Computed values

MS2 gives a neutral Sn vacancy (next to 4 Sn) in SnGe [P3m1] (32-atom cell) a density of electronic states g(E) within roughly 0.4 eV on either side of the Fermi level of 0.262 states/eV per atom.

PBEsol predicts that a neutral Re vacancy defect (site 3 of 4) in MgHfRe$_{2}$Fe$_{2}$ [No. 6] (simulation box of 36 atoms) has a density of electronic states g(E) within roughly 0.4 eV on either side of the Fermi level of 0.913 states/eV per atom, a spin polarization near the Fermi level of -4.92 % and a highest spin magnetic moment among all atomic sites of 1.437 Bohr magnetons.

PBE gives an isolated sheet of Y$_{2}$BNBr$_{2}$ a density of electronic states g(E) within roughly 0.4 eV on either side of the Fermi level of 0.296 states/eV per atom.

r2SCAN predicts that CuInSn$_{2}$O$_{6}$ [No. 146] has a density of electronic states g(E) within roughly 0.4 eV on either side of the Fermi level of 0.120 states/eV per atom.

PBEsol predicts that Co$_{4}$AlSiO$_{8}$ [No. 216] has a density of electronic states g(E) within roughly 0.4 eV on either side of the Fermi level of 0.635 states/eV per atom, a spin polarization near the Fermi level of -79.26 %, a highest spin magnetic moment among all atomic sites of 2.687 Bohr magnetons and a ΔH$_{mix}$ relative to Co$_{2}$AlO$_{4}$ (Fd-3m) and Co$_{2}$SiO$_{4}$ (Fd-3m) of -2.696 meV/atom.

r2SCAN predicts that a neutral In vacancy defect (3-fold site) in In$_{2}$NAs [No. 160] (simulation box of 52 atoms) has a density of electronic states g(E) within roughly 0.4 eV on either side of the Fermi level of 0.175 states/eV per atom.

PBE gives InGaPSb [P3m1] (under +2% of biaxial strain in the (0001) plane (on the ordered crystal's own axes)) a density of electronic states g(E) within roughly 0.4 eV on either side of the Fermi level of 0.162 states/eV per atom.

PBEsol predicts that CoPd [No. 166] has a density of electronic states g(E) within roughly 0.4 eV on either side of the Fermi level of 1.189 states/eV per atom, a spin polarization near the Fermi level of -69.46 % and a highest spin magnetic moment among all atomic sites of 1.868 Bohr magnetons. Experiment gives CoPd (phase not stated) an ordered moment of 1.97 μB (for Co, neutron diffraction).